Calculated properties

DFT-r2SCAN gives Ba2BiScO6 (Fm-3m) a formation energy of -2.68 eV per atom.